When InGa4AlP6 [No. 25] (+1% uniaxial strain along [001]) is calculated with r²SCAN, the calculated band gap is 1.79 eV.

We ran MS2 on Fe6PtPd [No. 225] (+1.5% uniaxial strain along [001]) and found that its net magnetic moment is 2.22 μB/atom.

When Pb3MgHg2Te6 [No. 65] is calculated with r²SCAN, the volume is 31.5 Å³/atom.

We ran PET-OMAD-S (machine-learned potential) on SrPtSbAs [P-1] and found that its shear modulus (Hill average) is 21.50 GPa, its Young's modulus (Hill average) is 58.80 GPa, its highest zone-centre vibration of the computed cell is 206.0 cm⁻¹, its energy relative to the Amm2 order is -3.818 meV/atom, its Poisson's ratio (Hill average) is 0.368 and its longitudinal speed of sound in a polycrystal is 3.514 km/s.

We ran LDA on CS2 [No. 194] and found that its density of states within about 0.2 eV of the Fermi level is 0.563 states/eV per atom and its energy relative to the Pa-3 structure is 1122 meV/atom.

When IrCo4Pt2 [No. 160] is calculated with MACE-MPA-0 (machine-learned potential), the lowest optical phonon at the zone centre (negative if imaginary) is 45.11 cm⁻¹.

When Ta2TiSiC4 [No. 156] is calculated with PET-OMat-S (machine-learned potential), the formation energy is -0.06 eV/atom.

When Cs2Li4MoO6 [No. 164] is calculated with LDA+U, the mean electron effective mass is 1.20 m_e.